Computed values

otherwise hydrogen-covered 4H-SiC(0001), reaction SiCl3CH3(g) → SiCl2CH3* + Cl* (dissociative adsorption) at two neighbouring top atoms (bare Si and bare Si), 0.98 nm² simulation cell
functional: transition-state theory on ωB97M-V//r2SCAN+rVV10
remark: r2SCAN+rVV10 missed its lab check on barriers; a spin crossing wasn't calculated; its electronic state is in doubt
log10 of the rate in s⁻¹ per unoccupied site for gas-phase reactant at 1 Torr crossing the barrier at 1100 °C: 3.1
log10 of the rate in s⁻¹ per unoccupied site for gas-phase reactant at 1 Torr crossing the barrier at 1350 °C: 2.9
log10 of the rate in s⁻¹ per unoccupied site for gas-phase reactant at 1 Torr crossing the barrier at 1600 °C: 2.8

hydrogen-terminated Si(001)-2×1 surface, reaction GeCl2(g) + H* → GeHCl2* (insertion in a surface bond) at a surface Ge atom next to Si, computational cell spanning 2.36 nm^2
functional: transition-state theory on HSE06-D3(BJ)//r2SCAN+rVV10 with a CCSD(T) cluster correction
remark: not checked against measurements
log10 of the gas-surface reaction rate per available site (s⁻¹) at a reactant partial pressure of 1 Torr and 400 °C: -4.2
log10 of the gas-surface reaction rate per available site (s⁻¹) at a reactant partial pressure of 1 Torr and 600 °C: -2.9
log10 of the gas-surface reaction rate per available site (s⁻¹) at a reactant partial pressure of 1 Torr and 800 °C: -2.0
log10 of the gas-surface reaction rate per available site (s⁻¹) at a reactant partial pressure of 1 Torr and 1000 °C: -1.4
log_10 k(400 °C) for barrier crossing by the adsorbed reactant (k in s⁻¹): 3.1
log_10 k(600 °C) for barrier crossing by the adsorbed reactant (k in s⁻¹): 5.2

otherwise H-terminated Si₀.₂₅Ge₀.₇₅(001)-(2×1), coherently strained to Si (−3.0% strain), reaction SiHCl3(g) → SiHCl2* + Cl* (dissociative adsorption) at the two atoms of one dimer (bare Si and bare Si), 2.36 nm² simulation cell
functional: transition-state theory on r2SCAN+rVV10
remark: this method missed its lab check on barriers; a barrierless path may exist; one random arrangement of the alloy
log10 of the rate in s⁻¹ per unoccupied site for gas-phase reactant at 1 Torr crossing the barrier at 300 °C: 1.9
log10 of the rate in s⁻¹ per unoccupied site for gas-phase reactant at 1 Torr crossing the barrier at 400 °C: 1.8
log10 of the rate in s⁻¹ per unoccupied site for gas-phase reactant at 1 Torr crossing the barrier at 500 °C: 1.7
base-10 logarithm of the rate constant (s⁻¹) at 300 °C, with the adsorbed state as the initial state: 9.8
base-10 logarithm of the rate constant (s⁻¹) at 400 °C, with the adsorbed state as the initial state: 10.1
base-10 logarithm of the rate constant (s⁻¹) at 500 °C, with the adsorbed state as the initial state: 10.3

mono-H-terminated Si(100)-(2×1) (one H bonded to each dimer atom), etch step (*Si)2(*SiH)SiF + H2O(g) → (*Si)2SiF(OH) + *SiH2 (H2O breaking the Si-Si dimer bond), in-plane supercell area: 1.18 nm2
functional: transition-state theory on RPBE//r2SCAN+rVV10
remark: r2SCAN+rVV10 missed its lab check on barriers
base-10 logarithm of the forward rate per unoccupied site in s⁻¹, from the gas at 1 Torr, 25 °C: -19.9
base-10 logarithm of the forward rate per unoccupied site in s⁻¹, from the gas at 1 Torr, 250 °C: -10.4
base-10 logarithm of the forward rate per unoccupied site in s⁻¹, from the gas at 1 Torr, 600 °C: -5.2

non-crystalline SiO₂ with free OH at an areal density of 1.4 nm⁻², etch step (*O)3SiF + HF(g) → (*O)2SiF2 + *OH (HF breaking the Si-O back bond), at the silicon atom that originally has one 1.58 Å Si-F bond and 1.63, 1.63 and 1.65 Å Si-O bonds, losing the 1.65 Å bond, 1.45 nm² per cell
functional: transition-state theory on rev-vdW-DF2//r2SCAN+rVV10
remark: r2SCAN+rVV10 missed its lab check on barriers; one patch of a glass that a learned potential made; one site of one small amorphous model; other bonds change too; the surface is metastable, as it has a lower form
log10 of the forward rate per vacant site (s⁻¹) from the gas at a reactant partial pressure of 1 Torr and 25 °C: -8.8
log10 of the forward rate per vacant site (s⁻¹) from the gas at a reactant partial pressure of 1 Torr and 250 °C: -4.0
log10 of the forward rate per vacant site (s⁻¹) from the gas at a reactant partial pressure of 1 Torr and 600 °C: -1.4
log10 of the forward rate constant (s⁻¹) at 25 °C, starting from the adsorbed reactant: -7.9
log10 of the forward rate constant (s⁻¹) at 250 °C, starting from the adsorbed reactant: 0.7
log10 of the forward rate constant (s⁻¹) at 600 °C, starting from the adsorbed reactant: 5.3

β-Si₃N₄(0001) with NH₂ and NH coverages of 6.0 and 6.0 nm⁻², etch step (*N)2(*NH)SiF + H2O(g) → (*N)2SiF(OH)···*NH2 (H2O adding across the Si-N back bond (to *NH); biaxially strained by +2%), lateral cell size: 1.56 nm²
functional: transition-state theory on HSE06-D3(BJ)//r2SCAN+rVV10 with a ωB97M-V cluster correction
remark: r2SCAN+rVV10 missed its lab check on barriers
log10 of the forward rate per vacant site (s⁻¹) from the gas at a reactant partial pressure of 1 Torr and 25 °C: -19.9
log10 of the forward rate per vacant site (s⁻¹) from the gas at a reactant partial pressure of 1 Torr and 250 °C: -10.7
log10 of the forward rate per vacant site (s⁻¹) from the gas at a reactant partial pressure of 1 Torr and 600 °C: -5.7
log10 of the forward rate constant (s⁻¹) at 25 °C, starting from the adsorbed reactant: -16.4
log10 of the forward rate constant (s⁻¹) at 250 °C, starting from the adsorbed reactant: -4.7
log10 of the forward rate constant (s⁻¹) at 600 °C, starting from the adsorbed reactant: 1.4

HfO₂(1̄11) (monoclinic, fluorinated surface, 18.3 F/nm²), ligand transfer F* + SiCl4 → Cl* + SiFCl3, which hands Cl to a top Hf atom (originally bonded to 5 F and 3 O; already with 2 Cl in place of as many F; already 2.8 Å from its original site), in-plane supercell area: 1.31 nm2
functional: transition-state theory on ωB97M-V//r2SCAN+rVV10
remark: r2SCAN+rVV10 missed its lab check on barriers; a higher saddle may lie on the way; the barrier may be largely the molecule's release from another site; the starting surface has a lower form; the surface is metastable, as it has a lower form
base-10 logarithm of the forward rate per unoccupied site in s⁻¹, from the gas at 1 Torr, 150 °C: -5.6
base-10 logarithm of the forward rate per unoccupied site in s⁻¹, from the gas at 1 Torr, 250 °C: -4.4
base-10 logarithm of the forward rate per unoccupied site in s⁻¹, from the gas at 1 Torr, 350 °C: -3.6
base-10 logarithm of the forward rate constant in s⁻¹ at 150 °C, with the adsorbed state as the initial state: -2.2
base-10 logarithm of the forward rate constant in s⁻¹ at 250 °C, with the adsorbed state as the initial state: 0.5
base-10 logarithm of the forward rate constant in s⁻¹ at 350 °C, with the adsorbed state as the initial state: 2.3

(110) surface of germanium with every outermost atom terminated by a single hydrogen atom, etch step (*Ge)(*GeH)2GeH + HF(g) → (*Ge)(*GeH)GeHF + *GeH2 (HF breaking the Ge-Ge chain bond), lateral cell size: 1.36 nm²
functional: transition-state theory on RPBE//r2SCAN+rVV10
remark: r2SCAN+rVV10 missed its lab check on barriers
log10 of the forward rate per vacant site (s⁻¹) from the gas at a reactant partial pressure of 1 Torr and 25 °C: -29.8
log10 of the forward rate per vacant site (s⁻¹) from the gas at a reactant partial pressure of 1 Torr and 250 °C: -15.6
log10 of the forward rate per vacant site (s⁻¹) from the gas at a reactant partial pressure of 1 Torr and 600 °C: -7.9